Calculated properties

crystal; space group; system; theory; remark; result
Ba2SrTi3O9; Pm; -; DFT (r2SCAN); doubtful: it includes the strain energy of another functional's geometry; ΔEf -3.44 eV per atom
ZnAl2SnO6; P-3m1; -2% biaxial strain parallel to (0001); DFT (r2SCAN); -; theoretical VBM–CBM gap 0.00 eV
WMo2TaTe8; Pm; -; PBE+D3(BJ); -; theoretical VBM–CBM gap 0.00 eV
IrPd2NiGe2; P-4m2; under uniaxial strain of +1.6% in the [001] direction; DFT (PBE); -; average lateral strain -0.592 %